At the r2SCAN level, PdSn₄(110) surface (Ccce) (Sn-terminated, with Sn and Pd beneath) shows a surface energy γ of 0.56 J/m2. According to r2SCAN+rVV10, Pa₃Sb₄(100) surface (I4̄3d) (terminated by half a layer of Pa, with 2 Sb beneath) has a surface energy γ of 1.21 J/m2. According to r2SCAN, the (110) surface of La5Bi2O12 (C2/m) (ending in half a plane of LaO2 over 2 O) has a surface energy γ of 0.62 J/m2. At the r2SCAN level, the (110) surface of VTc (Pm-3m) (ending in VTc over VTc) shows a surface energy γ of 3.22 J/m2. At the r2SCAN level, BaAl₄S₇(010) surface (Pmn2₁) (terminated by Ba (out of BaS₃), with 3 S (out of BaS₃) and 2 Al beneath) shows a surface energy γ of 0.72 J/m2. According to r2SCAN, the (011) surface of LaVO4 (P21/c) (ending in O over O and LaV) has a surface energy γ of 0.54 J/m2. According to r2SCAN, FeB-type LaCu(101) surface (La-terminated, with La and Cu beneath) has a surface energy γ of 0.91 J/m2. At the r2SCAN level, the (100) surface of ScRhTe (F-43m) (ending in half a plane of Rh over ScTe) shows a surface energy γ of 1.17 J/m2. According to r2SCAN, a (0001) slab of sudburyite (palladium antimonide) (terminated by half a layer of Sb, with Pd beneath) has a surface energy γ of 1.02 J/m2. According to r2SCAN, alpha-NbPd₃(112) surface (NbPd₃-terminated, with NbPd₃ beneath) has a surface energy γ of 1.94 J/m2. At the r2SCAN level, the (11-20) surface of Er(OH)3 (P63/m) (ending in 2 H over O and O) shows a surface energy γ of 0.41 J/m2. According to r2SCAN, the (011) surface of CuCrZrS4 (Imma) (ending in half a plane of Cr over Cu) has a surface energy γ of 0.72 J/m2.